formula & case & method & remark & result \\
\hline
amorphous HfO2 with 6.7 OH per nm² & reaction O-H* + Hf(MeCp)2Me(OMe) → O-Hf(MeCp)2(OMe)* + CH4 (Hf(MeCp)2Me(OMe) = methoxo(methyl)bis(methylcyclopentadienyl)hafnium) at a full inhibitor layer of aniline (bound by aniline + OH* → C6H6N* + H2O; 4.2 per nm²), less one molecule per cell,, 1.19 nm² cell, gas at 10 Pa & transition-state theory on HSE06-D3(BJ)//r2SCAN+rVV10 & not checked against measurements; a surface atom is drawn up, over an unknown barrier; an unconfirmed saddle; one patch of a glass that a learned potential made; with estimated vibrations & lg(k/s⁻¹) for the reaction starting from the adsorbed state, 250 °C -13.6 \\
amorphous SiO$_{2}$ with 4.1 OH per 100 Å² of surface & reaction [CH3O3S]* + Mo(CO)6 → [CH3O3S]Mo(CO)5* + CO at a full inhibitor layer of methanesulfonic acid (bound by MeSO3H + OH* → CH3SO3* + H2O; 3.4 per nm²), less one molecule per cell,, surface cell area 1.45 nm², p = 10 Pa & transition-state theory on ωB97M-V//r2SCAN+rVV10 & not checked against measurements; one patch of a glass that a learned potential made; the slab has a lower form; with estimated vibrations & lg(k/s⁻¹) for the reaction starting from the adsorbed state, 250 °C -1.4 \\
clean Ru(0001) & reaction Ru(dmbd)(CO)3 → Ru(dmbd)(CO)3* (between the inhibitors; Ru(dmbd)(CO)3 = tricarbonyl(2,3-dimethylbutadiene)ruthenium) at a full inhibitor layer of ethanol (bound by EtOH → C2H5O* + ½ H2; 5.7 per nm²), less one molecule per cell,, surface cell area 1.57 nm², p = 10 Pa & transition-state theory on optB88-vdW//r2SCAN+rVV10 & not checked against measurements; from a constrained structure, not a true saddle; the inhibitors move aside, over an unknown barrier; the top may be a constrained point on the way into the layer; with estimated vibrations & lg(k/s⁻¹) for the reaction starting from the adsorbed state, 250 °C -4.7 \\
amorphous Al$_{2}$O$_{3}$ with 7.2 OH per 100 Å² of surface & reaction [C4H10Si]H* + MoCl5 → [C4H10Si]MoCl4* + HCl at a full inhibitor layer of butylsilane (bound by SiH3(nBu) + H* → SiC4H11* + H2; 2.7 per nm²), less one molecule per cell,, surface cell area 1.11 nm², p = 10 Pa & transition-state theory on rev-vdW-DF2//r2SCAN+rVV10 & not checked against measurements; one patch of a glass that a learned potential made; the slab has a lower form; with estimated vibrations & lg(k/s⁻¹) for the reaction starting from the adsorbed state, 400 °C 5.0 \\